ordered In0.25Al0.75P (space group P-43m), platinum interstitial defect, ordered alloy / r2SCAN meta-GGA / nearest-neighbour distance dNN of Pt (neighbour: P), charge +2 2.15 angstrom / nearest-neighbour distance dNN of Pt (neighbour: P), charge +1 2.22 angstrom / nearest-neighbour distance dNN of Pt (neighbour: P), charge 0 2.31 angstrom